DFT results

[r²SCAN+rVV10] rhombohedral Sr2ThP2 [R-3m]: total magnetic moment per atom = 0.00 μ_B/atom
[HSE06] Ba2PbTiO6 [Fm-3m]: V/N = 13.9 Å3/atom
[r²SCAN] tetragonal NaAlSe2 [I4/mcm]: bulk modulus B = 32 GPa
[r²SCAN] rhombohedral TmFe2O4 [R-3m] (remark: 4f moments left out; the magnetic order is undecided): total magnetic moment per atom = 0.00 μ_B/atom
[r²SCAN] Y5Pt2In4 [Pbam]: total magnetic moment per atom = 0.00 μ_B/atom
[r²SCAN+rVV10] Pb2RuI6 [P21/c]: V/N = 34.1 Å3/atom
[r²SCAN] orthorhombic Eu3Ga8 [Immm]: maximum local magnetic moment = 6.83 Bohr magnetons, μ_0M_s = 1.02 T, absolute DOS spin polarization at EF = 50 %, lowest energy among non-FM spin configurations, referenced to FM = 4 meV per magnetic atom
[PBE] K2CaBi3 [P63/mmc], no spin: ρ = 5.67 g cm⁻³, E_coh = 2.38 eV/atom, DOS at the Fermi level = 0.26 per eV per atom
[HSE06] orthorhombic aluminum oxychloride (AlOCl) [Pmmn]: calculated smallest direct gap = 7.61 eV
[HSE06] triclinic Ag2VO4 [P-1]: calculated smallest direct gap = 0.48 eV
[r²SCAN] tetragonal EuAl2Te4 [I422]: maximum local magnetic moment = 6.98 Bohr magnetons, μ_0M_s = 0.00 T, lowest energy among non-FM spin configurations, referenced to FM = -2 meV per magnetic atom
[r²SCAN] YB8 [R-3m]: bulk modulus B = 215 GPa
[r²SCAN0] CaBe2O3 [Cmc21]: E_f = -3.05 eV/atom
[r²SCAN] PdAu2In3 [Cmcm]: E_f = -0.34 eV/atom
[r²SCAN+rVV10] orthorhombic MgV2Te3 [Cmc2_1]: calculated energy band gap = 1.20 eV
[r²SCAN] orthorhombic strontium thorate (SrThO3) [Pnma]: total magnetic moment per atom = 0.00 μ_B/atom